Within HSE, monoclinic NbAsP (Cm) is found to have an atomic volume of 16.8 Å3/atom. Within PET-OMAD-S (machine-learned potential), LiCuGeSe3 (P1) (1 + 1 superlattice) is found to have an atomic volume of 21.8 Å3/atom. Cu2SiGeAs2Te2 (R3m) (1 + 1 superlattice) was studied in GGA-PBEsol, where its atomic volume equals 23.7 Å3/atom. MgTaPtAu (P4mm) (1 + 1 superlattice) was studied in GGA-PBEsol, where its atomic volume equals 16.3 Å3/atom. Within r2SCAN+SOC, hexagonal Nb2Ir2SiGe (P-6m2) is found to have an atomic volume of 15.1 Å3/atom. Within MACE-MPA-0 (machine-learned potential), MgNbFeCo (P4/mmm) (2 + 2 superlattice) is found to have an atomic volume of 14.0 Å3/atom. tetragonal HgGeBi2 (I-42d) was studied in GGA-PBEsol, where its atomic volume equals 34.5 Å3/atom. tetragonal MgCu2SnSe4 (P-42m) was studied in r²SCAN, where its atomic volume equals 24.0 Å3/atom. tetragonal Fe2Co4AlGa (P4/nmm) ((2+2) SL) was studied in r²SCAN, where its atomic volume equals 11.3 Å3/atom. orthorhombic NbRuO4 (Cmmm) ((1+1) SL) was studied in MACE-MPA-0 (machine-learned potential), where its atomic volume equals 11.7 Å3/atom. Within rMS-RPBEl, tetragonal BaPdRuSi2 (I-4m2) is found to have an atomic volume of 21.0 Å3/atom. Within r²SCAN, monoclinic MgZn3Hg2S2Se4 (Cm) is found to have an atomic volume of 24.2 Å3/atom. Within MACE-MPA-0 (machine-learned potential), monoclinic Na2ZnFeF6 (C2/m) ((1+1) SL) is found to have an atomic volume of 12.5 Å3/atom. Within MACE-MPA-0 (machine-learned potential), orthorhombic ZrTiTa2Co2 (Cmmm) ((1+1) SL) is found to have an atomic volume of 15.9 Å3/atom. Within HSE, MgAlB4 (P6/mmm) (2 + 2 superlattice) is found to have an atomic volume of 8.9 Å3/atom. Within PET-OMat-S (machine-learned potential), MgZnO2 (P4/mmm) (1 + 1 superlattice) is found to have an atomic volume of 9.9 Å3/atom.